formula  space group  case  method  adsorption energy of the undissociated CH4 molecule with the r²SCAN meta-GGA [eV]
CaCrSi2O6(010) surface  No. 15  -  r2SCAN meta-GGA  -0.24
AgInTe2  I-42d  (110) surface  r2SCAN meta-GGA  -0.10
Sc5O6(131) surface  No. 12  -  r2SCAN meta-GGA  -0.15
LiPd7(111) surface  No. 225  -  r2SCAN meta-GGA  -0.12